Simulation summary

crystal  symmetry  theory  result
SnVO4  Cmmm, No. 65  r2SCAN+U  average phonon frequency of the Sn atoms 211 cm-1; average phonon frequency of the V atoms 297 cm-1; average phonon frequency of the O atoms 463 cm-1
BaSrGa4O8  Imm2, No. 44  r2SCAN meta-GGA  average phonon frequency of the Ba atoms 83 cm-1; average phonon frequency of the Sr atoms 141 cm-1; average phonon frequency of the Ga atoms 255 cm-1; average phonon frequency of the O atoms 439 cm-1
Ba3Mn2O6  I4/mmm, No. 139  r2SCAN+U  mean phonon frequency 247 cm-1; Debye temp. (from avg. phonon frequency) 475 K; widest phononic band gap 8 cm-1; zero-point energy 46.0 meV/atom; specific isochoric heat capacity cv at T = 298 K 0.388 J g⁻¹ K⁻¹
Na5Pr4Ge4O16F  I-4, No. 82  r2SCAN meta-GGA  average phonon frequency of the Na atoms 153 cm-1; average phonon frequency of the Pr atoms 149 cm-1; average phonon frequency of the Ge atoms 302 cm-1; average phonon frequency of the O atoms 421 cm-1; average phonon frequency of the F atoms 238 cm-1
VSe3  P21/m, No. 11  r2SCAN+rVV10  mean phonon frequency 169 cm-1; Debye temp. (from avg. phonon frequency) 324 K; widest phononic band gap 20 cm-1; zero-point energy 31.4 meV/atom; specific isochoric heat capacity cv at T = 298 K 0.324 J g⁻¹ K⁻¹
CdThMo3O12  P63/m, No. 176  r2SCAN meta-GGA  average phonon frequency of the Cd atoms 121 cm-1; average phonon frequency of the Th atoms 115 cm-1; average phonon frequency of the Mo atoms 299 cm-1; average phonon frequency of the O atoms 423 cm-1
Ba2Sr(BO3)2  R-3m, No. 166  r2SCAN meta-GGA  average phonon frequency of the Ba atoms 99 cm-1; average phonon frequency of the Sr atoms 157 cm-1; average phonon frequency of the B atoms 881 cm-1; average phonon frequency of the O atoms 434 cm-1
CsSb2S4  P-1, No. 2  r2SCAN+rVV10  average phonon frequency of the Cs atoms 61 cm-1; average phonon frequency of the Sb atoms 111 cm-1; average phonon frequency of the S atoms 214 cm-1